Calculated properties

Al(N(CH3)2)2Cl adsorbed on the Al/Ru-terminated RuAl(110) surface by rev-vdW-DF2 -> d(Al_ads–Ru_surf), shortest 2.62 angstrom, shortest aluminum-aluminum bond from adsorbate to surface 2.73 angstrom, d(N_ads–Ru_surf), shortest 2.28 angstrom, d_Al–N of the adsorbed species 1.90 angstrom, d_max(C-N) within the adsorbate 1.48 angstrom, d_Al–Cl of the adsorbed species 2.18 angstrom